When hafnium-site ruthenium in monoclinic hafnia (overall spin moment 3 μB when the defect charge is +1, 2 μB when it is 0) is calculated with DD-r2SCAN (remark: such values missed their lab check), the emission width at 0 K (electron capture at charge +1) is 0.52 eV. When silicon-site chromium in β-silicon nitride (overall spin moment 1 μB when the defect charge is +1, 2 μB when it is 0) is calculated with DD-r2SCAN (remark: such values missed their lab check), the emission width at 0 K (electron capture at charge +1) is 0.63 eV. When interstitial Co in diamond cubic Si (Fd-3m) (net spin 2 μB at charge +1 and 1 μB at charge 0) is calculated with HISS (remark: the spin is unsure; a lower electronic state was found; one charge would lose its carrier to a band; such values missed their lab check), the emission width at 0 K (hole capture at charge 0) is 0.19 eV. When silicon-site boron next to a carbon vacancy in 4H-silicon carbide (hk pair with h on the C sublattice and k on the Si sublattice, net magnetic moment 1 μB when the charge is 0 and 0 μB when it is -1) is calculated with hybrid DFT (HSE06) (remark: such values missed their lab check), the emission width at 0 K (hole capture at charge -1) is 0.39 eV.